Computed values

* Y3Mg3IrPd2 (P-62m): DFT (r2SCAN) worst-axis resistivity scaling figure of merit ρ$_0$ × λ 34.3 ×10⁻¹⁶ Ω m²
* SrMgSn2 (P4/mmm): DFT (r2SCAN) volume 28 A^3/atom
* C$_{22}$H$_{19}$NOSe (P1): r²SCAN+rVV10 C 2p PDOS per atom integrated over occupied states 2.8, centroid of the occupied C 2p PDOS (E$_{VBM}$ = 0) -5.04 eV, H 1s PDOS per atom integrated over occupied states 0.7, centroid of the occupied H 1s PDOS (E$_{VBM}$ = 0) -5.92 eV, O 2p PDOS per atom integrated over occupied states 4.6, centroid of the occupied O 2p PDOS (E$_{VBM}$ = 0) -4.01 eV
* NaCaAlSi$_2$O$_7$ (Cmm2): DFT (r2SCAN) average electron effective mass 0.48 m_e